Calculated properties

According to GGA-PBEsol, Sc5SnTe5 (space group #12) has a lowest zone-center optical phonon frequency (negative if imaginary) of 55.53 1/cm. According to PET-OMat-S (machine-learned potential), Cr3V (space group #63) has a lowest zone-center optical phonon frequency (negative if imaginary) of 209.9 1/cm. At the SevenNet-0 (machine-learned potential) level, Ga2Mg6Mn (space group #189) (remark: not the ground state) shows a lowest zone-center optical phonon frequency (negative if imaginary) of 48.75 1/cm. According to GGA-PBEsol, RuSiY (space group #129) has a lowest zone-center optical phonon frequency (negative if imaginary) of 130.6 1/cm. According to PET-MAD-S 1.6 (machine-learned potential), CN2NbTi2 (space group #139) has a lowest zone-center optical phonon frequency (negative if imaginary) of 170.6 1/cm. At the GGA-PBEsol level, AlAuNiZr (space group #164) shows a lowest zone-center optical phonon frequency (negative if imaginary) of 92.23 1/cm. At the GGA-PBEsol level, Co3Fe5NiPd (space group #99) shows a lowest zone-center optical phonon frequency (negative if imaginary) of 73.08 1/cm. According to GGA-PBEsol, GaHf2Ni4Zn (space group #164) has a lowest zone-center optical phonon frequency (negative if imaginary) of 92.51 1/cm. At the PET-OMat-S (machine-learned potential) level, Sc2Zn (space group I4/mmm) shows a lowest zone-center optical phonon frequency (negative if imaginary) of 144.9 1/cm. At the GGA-PBEsol level, La2N4W (space group #70) shows a lowest zone-center optical phonon frequency (negative if imaginary) of 60.67 1/cm. According to PET-OMat-S (machine-learned potential), As2CuMn2O8 (space group #2) has a lowest zone-center optical phonon frequency (negative if imaginary) of 68.99 1/cm. According to GGA-PBEsol, Ba2S3SeTi (space group #71) has a lowest zone-center optical phonon frequency (negative if imaginary) of -75.69 1/cm. At the GGA-PBEsol level, Rh5Zn (space group #123) shows a lowest zone-center optical phonon frequency (negative if imaginary) of 91.11 1/cm. At the GGA-PBEsol level, AgIn2Ni (space group #44) shows a lowest zone-center optical phonon frequency (negative if imaginary) of 70.02 1/cm. At the GGA-PBEsol level, MgSeTe3Zn3 (space group #8) shows a lowest zone-center optical phonon frequency (negative if imaginary) of 37.06 1/cm. According to GGA-PBEsol, C2La6N (space group #12) has a lowest zone-center optical phonon frequency (negative if imaginary) of 60.43 1/cm. According to GGA-PBEsol, MgTl2SiTe4 (space group I-42m) has a lowest zone-center optical phonon frequency (negative if imaginary) of 27.62 1/cm. According to LDA, GaInSSe (space group #31) has a lowest zone-center optical phonon frequency (negative if imaginary) of 42.76 1/cm. According to MACE-MPA-0 (machine-learned potential), Hf5Co4Zn (space group P4/mmm) has a lowest zone-center optical phonon frequency (negative if imaginary) of 36.88 1/cm. According to rVV10, BiIMgSr (space group #166) has a lowest zone-center optical phonon frequency (negative if imaginary) of 29.28 1/cm. According to GGA-PBEsol, TaW6 (space group #139) has a lowest zone-center optical phonon frequency (negative if imaginary) of 80.11 1/cm. At the r²SCAN level, CrGe2 (space group Pnma) shows a lowest zone-center optical phonon frequency (negative if imaginary) of 114.7 1/cm. At the EAM (force field) level, Ag2Pd5Zr (space group #139) shows a lowest zone-center optical phonon frequency (negative if imaginary) of 81.86 1/cm. At the PET-MAD-S 1.6 (machine-learned potential) level, Ba3Cu4Sb4 (space group #12) shows a lowest zone-center optical phonon frequency (negative if imaginary) of 12.33 1/cm. At the PET-OMAD-S (machine-learned potential) level, AuHfTa (space group #129) shows a lowest zone-center optical phonon frequency (negative if imaginary) of 67.99 1/cm. According to SevenNet-l3i5 (machine-learned potential), Ni3Ru5 (space group #156) has a lowest zone-center optical phonon frequency (negative if imaginary) of 41.73 1/cm. At the PET-MAD-S 1.6 (machine-learned potential) level, Cu2ScSi (space group #63) shows a lowest zone-center optical phonon frequency (negative if imaginary) of 116.9 1/cm. According to EAM (force field), Fe2Ni3Pt2 (space group #12) has a lowest zone-center optical phonon frequency (negative if imaginary) of 74.23 1/cm. At the PET-OMat-S (machine-learned potential) level, Sr3Zn2Sn2 (space group Immm) shows a lowest zone-center optical phonon frequency (negative if imaginary) of 41.40 1/cm. According to MACE-MPA-0 (machine-learned potential), Hf4SbAs2P (space group P-6m2) has a lowest zone-center optical phonon frequency (negative if imaginary) of 68.97 1/cm. According to GGA-PBEsol, Ge2Ni2Zr (space group #139) has a lowest zone-center optical phonon frequency (negative if imaginary) of 110.8 1/cm. At the GGA-PBEsol level, BaCuO2 (space group P3121) shows a lowest zone-center optical phonon frequency (negative if imaginary) of 73.42 1/cm.